RPBE run on Ge (germanium) (space group Fd-3m, No. 227), ordered alloy with S on 1 of 16 Ge sites, charge-neutral Ge15S cell with R3m symmetry, under [111] uniaxial tensile stress, remaining stresses zero (remark: not checked against measurements; earlier instabilities weren't tested) finished: ideal tensile strength (first peak of the true stress) = 7.69 GPa, engineering tensile strain at the peak stress = 17.5 %, change in the ideal tensile strength from the pure host's = -29.5 %
r2SCAN run on symmetric tilt grain boundary (11-21)[1-100] in hexagonal close-packed titanium, T = 0 K, tension ⊥ GB, fixed transverse cell, 36-site bicrystal, min. width 5.1 Å, GB–GB distance 13 Å, E_cut = 450 eV (remark: not checked against measurements; a lower structure of the boundary may exist; the cell's two boundaries interact; usually a few % past an instability) finished: ideal tensile strength (the highest normal stress) = 18.4 GPa
PBEsol run on BAs (boron arsenide) (space group F-43m, No. 216), relaxed [111] tensile loading at a fixed hydrostatic pressure of −2 GPa, stress and strain measured from equilibrium at that pressure (remark: not checked against measurements) finished: ideal tensile strength (first peak of the true stress) = 27.0 GPa, engineering tensile strain at the peak stress = 15 %
HSE06 on r2SCAN geometries run on BaSnO3 (barium stannate) (space group Pm-3m, No. 221), cubic perovskite, uniaxial tension along [100], lateral stresses relaxed (remark: the same calculation in r2SCAN missed its lab check; in r2SCAN an instability sets in before the peak) finished: ideal tensile strength (estimated at r2SCAN's peak strain) = 19.6 GPa